Computed values

| Compound | Symmetry | Case | Method | Mean distance to the nearest neighbour [Å] | Distance between the film's outermost nuclei [Å] | Shortest distance between two atoms [Å] |
|---|---|---|---|---|---|---|
| BaMg2Ge2 | I4/mmm | (100) surface, 6.9 Å film | DFT-r2SCAN | 2.805 | 4.803 | 2.497 |